Simulation summary

When Zr4Mn (space group I4/m) is calculated with MACE-MPA-0 (machine-learned potential), the bulk elastic modulus is 94 GPa.
We ran r2SCAN+rVV10 on Ta2Mo2CoIrRh2 (space group Pmmm) (1 + 1 superlattice) and found that its heat of formation is -0.3 eV per atom.
When MnCu2Ag2ZnAl2 (space group P4mm) (1 + 1 superlattice) is calculated with GGA-PBEsol, the ρ_calc is 7.648 g cm⁻³, the mean distance to the closest neighbouring atom is 2.590 Å, the lattice constant a is 4.052 Å, the c is 6.838 Å, the mean bond length at the Cu site for 12-fold coordination is 2.648 Å and the mean bond length at the Ag site for 12-fold coordination is 2.801 Å.
We ran ωB97X on Pb2Mg2Sn2Te3Se3 (space group Pc) (2 + 2 superlattice) and found that its calculated band-gap energy is 4.5 eV.
When ZrNb2N (space group P4/nmm) is calculated with BEEF-vdW (remark: doubtful: it includes the strain energy of another functional's geometry), the heat of formation is -0.8 eV per atom.
When TaTi (space group P-6m2) (3 + 3 superlattice) is calculated with r²SCAN, the mean atomic volume is 18 Å^3/atom.
When Pb2H2O2ClBr (space group P3m1) is calculated with GGA-PBEsol, the lowest photon energy hν with α ≥ 10 μm⁻¹ is 3.449 eV, the 589 nm reflectivity is 17.71 %, the refractive index at a wavelength of 589 nm is 2.453, the absorption index k at 589 nm is 0.000, the refractive index at a wavelength of 193 nm is 1.851 and the absorption index k at 193 nm is 1.611.
We ran r²SCAN on TaCoMo (space group P-4m2) (2 + 2 superlattice) and found that its bulk elastic modulus is 249 GPa.
Experiment gives Ti3Sn (P63/mmc) a density of 6 g/cm³. When Ti3Sn (space group Pmmn) is calculated with r²SCAN, the ρ_calc is 6.092 g cm⁻³, the mean distance to the closest neighbouring atom is 2.840 Å, the lattice constant a is 4.758 Å, the b-axis lattice constant is 5.711 Å, the c is 5.263 Å and the mean bond length at the Sn site for 12-fold coordination is 2.939 Å.
When Ba2CPNBr2 (space group Cm) is calculated with GW (G0W0 from HSE06), the median optical transition energy E_med is 9.247 eV.
We ran PET-OMAD-S+D3(BJ) (machine-learned potential) on Hg2Ge2SeS (space group Pmm2) (1 + 1 superlattice) and found that its heat of formation is -0.2 eV per atom.
We ran r²SCAN on Mg4Y6AlZn (space group P2/c) (2 + 2 superlattice) and found that its mean atomic volume is 26 Å^3/atom.
We ran SevenNet-0 (machine-learned potential) on AlB2-type LuB2 (space group P6/mmm) and found that its bulk elastic modulus is 162 GPa.
We ran WC on Sr2FeCuO4 (space group C2/m) (2 + 2 superlattice) (remark: not the ground state; doubtful: it includes the strain energy of another functional's geometry) and found that its heat of formation is -2.1 eV per atom.
We ran optB88-vdW on TaSbRh6 (space group P4/mmm) (2 + 2 superlattice) (remark: doubtful: it includes the strain energy of another functional's geometry) and found that its heat of formation is -0.4 eV per atom.
We ran rev-vdW-DF2 on TaPtSe4 (space group P-3m1) (2 + 2 superlattice) and found that its DOS within ~0.4 eV of EF is 0.369 states/eV per atom.